Calculated properties

formula  system  method  remark  result
isolated neutral Mn–Cd diatomic system  Cd → Mn (at rest), vs. E_lab, classical scattering on the repulsive part of V(r), lowest state found  scalar-relativistic r²SCAN  not checked against measurements  nuclear stopping power per unit atomic number density at 305 eV 583 eV Å²; nuclear stopping power per unit atomic number density at 914 eV 1050 eV Å²; nuclear stopping power per unit atomic number density at 3046 eV 1890 eV Å²; nuclear stopping power per unit atomic number density at 9139 eV 3030 eV Å²
isolated neutral Sb–Re diatomic system  Re → Sb (at rest), vs. E_lab, classical scattering on the repulsive part of V(r), lowest state found  scalar-relativistic r²SCAN  not checked against measurements  nuclear stopping power per unit atomic number density at 253 eV 687 eV Å²; nuclear stopping power per unit atomic number density at 759 eV 1330 eV Å²; nuclear stopping power per unit atomic number density at 2529 eV 2550 eV Å²; nuclear stopping power per unit atomic number density at 7588 eV 4320 eV Å²